First-principles data

When the reaction TaCl5* → TaCl4* + Cl* on Si-terminated TaSi2(10-12) precovered with 3.9 N(CH3)2 per nm² (1.53 nm² cell) is calculated with r2SCAN+rVV10//rev-vdW-DF2 (remark: the same calculation in rev-vdW-DF2 missed its lab check on clean surfaces' barriers; the layer rearranges into a higher form than its reference, and a lower one may exist; the barrier may be far too high, as the top wasn't joined to the reactant; no saddle, as the path falls straight to the products), the activation energy along the proposed path, from the adsorbed reactant is 1.10 eV and the apparent barrier along the proposed path, referenced to the gas-phase reactant is 0.40 eV. We ran RPBE//rev-vdW-DF2 on *Al(C₂H₅)₃Cl → *Al(C₂H₅)₃ + *Cl on Ni₂Al₃(10-11) (Al-terminated) (remark: no saddle, and the path may rise further; a reactant or product has no intact minimum) and found that its activation energy along the proposed path, from the adsorbed reactant is 0.34 eV. When SiH₂(CH₃)₂(ads) → SiH(CH₃)₂(ads) + H(ads) on the Ni(111) surface is calculated with r2SCAN+rVV10//rev-vdW-DF2 (remark: the same calculation in rev-vdW-DF2 missed its lab check; it probably has a faster way to split; no saddle was found on the path), the activation energy along the proposed path, from the adsorbed reactant is 0.00 eV and the apparent barrier along the proposed path, referenced to the gas-phase reactant is -0.38 eV. We ran RPBE//rev-vdW-DF2 on the reaction NiCp(NO)* → Ni(NO)* + (Cp)* on Al-terminated NiAl(100) (remark: an adsorbate's ring lies on the surface, and has nearly left its metal; it probably has a faster way to split; no saddle, and the path may rise further) and found that its activation energy along the proposed path, from the adsorbed reactant is 0.21 eV. We ran RPBE//rev-vdW-DF2 on formation of cyclo[C(O)CH₂CH₂CHCHCH₂CH₂CH]* and H* from cyclo[CH(O)CH₂CH₂CHCHCH₂CH₂CH]* on the Pt(111) facet (remark: the barrier may be far too high, as the top wasn't joined to the reactant; no saddle, as the path falls straight to the products) and found that its activation energy along the proposed path, from the adsorbed reactant is 0.24 eV. We ran optB88-vdW//rev-vdW-DF2 on the reaction O3* → O2* + O* on Rh(211) precovered with 7.5 O per nm² (1.07 nm² cell) (remark: the same calculation in rev-vdW-DF2 missed its lab check on clean surfaces' barriers; a stray imaginary mode, so a lower structure may lie near; an adsorbed state may be short-lived; it may split as it lands; the layer rearranges into a higher form than its reference, and a lower one may exist; no saddle, as the path falls straight to the products) and found that its activation energy along the proposed path, from the adsorbed reactant is 0.04 eV. We ran r2SCAN+rVV10//rev-vdW-DF2 on the reaction Al(Me-amd)(CH3)2* → Al(Me-amd)(CH3)* + CH3* on Al-terminated θ-CuAl2(001) (Me-amd: N,N'-dimethylacetamidinate) (remark: the same calculation in rev-vdW-DF2 missed its lab check; the barrier may be far too high, as the top wasn't joined to the reactant; no saddle, as the path falls straight to the products) and found that its activation energy along the proposed path, from the adsorbed reactant is 0.39 eV and its apparent barrier along the proposed path, referenced to the gas-phase reactant is -1.60 eV. We ran optB88-vdW//rev-vdW-DF2 on the reaction SiF2I* → SiF2* + I* on Si/Ti-terminated Ti5Si3(0001) (remark: the same calculation in rev-vdW-DF2 missed its lab check; the program warned about an electronic state; the barrier may be far too high, as the top wasn't joined to the reactant; no saddle, as the path falls straight to the products) and found that its activation energy along the proposed path, from the adsorbed reactant is 0.71 eV. We ran rev-vdW-DF2 on the reaction Ru(cymene)(chd)* → Ru(chd)* + cymene* on Ru(10-15) precovered with 11.8 H per nm² (1.69 nm² cell, chd: 1,3-cyclohexadiene, cymene: p-cymene) (remark: this method missed its lab check on clean surfaces' barriers; an adsorbate's ring lies on the surface, and has nearly left its metal; an adsorbed state may be short-lived; it may split as it lands; the barrier may be far too high, as the path may not begin at the reactant's lowest pose; the barrier may be far too high, as the top wasn't joined to the reactant; no saddle, as the path falls straight to the products) and found that its activation energy along the proposed path, from the adsorbed reactant is 0.45 eV. When the rearrangement of Hf(NH)F₄* into Hf(HF)NF₃* on the Hf/N termination of HfN(100) is calculated with rev-vdW-DF2 (remark: this method missed its lab check; no saddle, and the path may rise further), the activation energy along the proposed path, from the adsorbed reactant is 3.46 eV. We ran RPBE//rev-vdW-DF2 on *RuO₃ → *RuO₂ + *O on the Al/Ru-terminated RuAl(110) facet (remark: the barrier may be far too high, as the top wasn't joined to the reactant; no saddle, as the path falls straight to the products) and found that its activation energy along the proposed path, from the adsorbed reactant is 0.61 eV and its apparent barrier along the proposed path, referenced to the gas-phase reactant is -3.29 eV. When Al(CH₃)₂Br* → Al(CH₃)Br* + CH₃* on D0₂₃ ZrAl₃(110) (Al-terminated) is calculated with optB88-vdW//rev-vdW-DF2 (remark: the same calculation in rev-vdW-DF2 missed its lab check; no saddle, as the path falls straight to the products; the top lies below the separated reactants or products), the activation energy along the proposed path, from the adsorbed reactant is -0.05 eV and the apparent barrier along the proposed path, referenced to the gas-phase reactant is -1.53 eV. We ran rev-vdW-DF2 on the reaction Ir(CH3C(O)CHC(CH2)O)(CO)2* → Ir(CO)2* + CH3C(O)CHC(CH2)O* on Ir(100) (remark: this method missed its lab check; no saddle was found on the path) and found that its activation energy along the proposed path, from the adsorbed reactant is 0.50 eV. When Al(CH₃)₃_ad → Al(CH₃)₂_ad + CH₃_ad on Ta-precovered Al₃Ta(110) (Al-term., 17.9 Ta_ad/nm²) (1.4 nm² cell) is calculated with rev-vdW-DF2 (remark: this method missed its lab check on clean surfaces' barriers; an adsorbed state may be short-lived; it may split as it lands; no saddle, as the path falls straight to the products), the activation energy along the proposed path, from the adsorbed reactant is 0.22 eV. We ran RPBE//rev-vdW-DF2 on Si₃H₈* → SiH₃SiHSiH₃* + H* on Br-precovered, Si-terminated NbSi₂(10-12) (6.5 Br/nm²) (1.53 nm² cell) (remark: the surface itself rearranges; an adsorbed state may be short-lived; the layer rearranges into a higher form than its reference, and a lower one may exist; the barrier may be far too high, as the top wasn't joined to the reactant; getting through the layer probably has a higher barrier; no saddle, as the path falls straight to the products; the reactant is unbound in this method, so this means little) and found that its activation energy along the proposed path, from the adsorbed reactant is 1.97 eV. We ran r2SCAN+rVV10//rev-vdW-DF2 on the reaction MoO2Br2* → MoO2Br* + Br* on Si-terminated Mo3Si(110) precovered with 7.4 Cl per nm² (1.35 nm² cell) (remark: the same calculation in rev-vdW-DF2 missed its lab check on clean surfaces' barriers; the layer rearranges into a higher form than its reference, and a lower one may exist; the barrier may be far too high, as the top wasn't joined to the reactant; no saddle, as the path falls straight to the products) and found that its activation energy along the proposed path, from the adsorbed reactant is 0.65 eV and its apparent barrier along the proposed path, referenced to the gas-phase reactant is -0.84 eV.